Simulation summary

- CaBeO2 (02-21) [P3_121]: r²SCAN surface energy 1.4 J/m2
- Na2Se2 (sodium diselenide) [P6_3/mmc], (10-11) facet: r²SCAN surface energy 0.3 J/m2